Simulation summary

DFT-r2SCAN run on PbCaTi2O6 [P4/mmm] (remark: doubtful) finished: hole mass (harmonic mean over directions) = 1.386 m_e